DFT results

Within r2SCAN, CeCu4Al intermetallic (space group Cmmm) is found to have a maximum local moment m_max of 0.85 Bohr magnetons, a saturation magnetization of 0.00 T, an absolute spin polarisation at the Fermi level of 0.00 % and an energetic preference for ferromagnetism over the lowest-lying alternative ordering of -8 meV per magnetic atom.
the zinc chromium hafnium fluoride Zn7CrHf8F48 (space group C2/m) was studied in PBE0 (remark: the magnetic order is undecided), where its maximum local moment m_max equals 3.20 Bohr magnetons and its saturation magnetization equals 0.04 T.